DFT results

| Crystal | System | Functional | Remark | Result |
|---|---|---|---|---|
| interstitial H in amorphous In-Zn oxide (In:Zn = 2:1) | mean over sites | DD-PBE0 | a learned potential made the glass; not checked against measurements | minimum activation energy for a single proton jump to another O, charge state +1 0.75 eV |
| an O vacancy holding one H in amorphous In-Ga oxide (In:Ga = 2:1) | mean over sites | HSE06 (relaxed in HSE06) | a learned potential made the glass; not checked against measurements; in r2SCAN it would probably ionise first at some sites | lowest elementary-step migration energy of metal-bound H to another metal, charge +1 1.72 eV; lowest single-hop barrier from metal-bound H to hydroxyl, charge state +1 1.27 eV |
| missing oxygen atom in amorphous Ga-Zn oxide with an Ga-to-Zn atomic ratio of 1:2 | mean over sites | HISS | a learned potential made the glass; not checked against measurements | lowest one-hop vacancy diffusion barrier, q = +2 0.82 eV |
| an O vacancy holding two H in amorphous InGaZnO4 (cooled at 270 K/ps) | mean over sites | DD-PBE0 | a learned potential made the glass; not checked against measurements | lowest elementary-step migration energy of metal-bound H to another metal, charge 0 0.93 eV; minimum elementary-step reaction barrier from two metal-coordinated H to one metal-coordinated H plus a hydroxyl (defect charge 0) 1.38 eV |
| interstitial H in amorphous In-Ga-Zn-O with an In:Ga:Zn atomic ratio of 2:3:1 | mean over sites | HSE06 (relaxed in HSE06) | a learned potential made the glass; not checked against measurements | minimum activation energy for a single proton jump to another O, charge state +1 0.65 eV |
| a-In₂O₃ with interstitial H | mean over sites | HISS | a learned potential made the glass; not checked against measurements | minimum activation energy for a single proton jump to another O, charge state +1 0.66 eV |
| V_O defect in amorphous In-Ga-Zn oxide, In/Ga/Zn = 1/4/1 | mean over sites | DD-PBE0 | a learned potential made the glass; not checked against measurements | lowest one-hop vacancy diffusion barrier, q = +2 0.77 eV |
| H_i defect in amorphous In-Ga oxide, cation ratio In:Ga = 3:1 | mean over sites | DD-PBE0 | a learned potential made the glass; not checked against measurements | minimum activation energy for a single proton jump to another O, charge state +1 0.57 eV |
| V_O defect in amorphous In-Ga-Zn oxide, In/Ga/Zn = 1/1/4 | mean over 3 sites with 1 In + 1 Ga + 1 Zn around the O site | HSE06 | a learned potential made the glass; not checked against measurements | lowest one-hop vacancy diffusion barrier, q = +2 0.60 eV |
| H_O (one H on an O site) in amorphous In-Ga-Zn oxide with In:Ga:Zn = 2:1:1 | mean over 3 sites with 1 In + 1 Ga + 1 Zn around the site | HSE06 | a learned potential made the glass; not checked against measurements | lowest single-hop barrier from metal-bound H to hydroxyl, charge state +1 1.50 eV |
| H_O (one H on an O site) in amorphous In-Ga-Zn oxide with In:Ga:Zn = 1:2:1 | mean over sites | r2SCAN | a learned potential made the glass; not checked against measurements; in r2SCAN it would probably ionise first at some sites | lowest single-hop barrier from metal-bound H to hydroxyl, charge state +1 1.25 eV; lowest elementary-step migration energy of metal-bound H to another metal, charge +1 1.61 eV |
| H_O (one H on an O site) in amorphous In-Ga-Zn oxide with In:Ga:Zn = 3:1:1 | mean over 3 sites with 2 In + 1 Ga + 1 Zn around the site | HSE06 | a learned potential made the glass; not checked against measurements; in r2SCAN it would probably ionise first at some sites | lowest single-hop barrier from metal-bound H to hydroxyl, charge state +1 0.97 eV; lowest elementary-step migration energy of metal-bound H to another metal, charge +1 1.51 eV |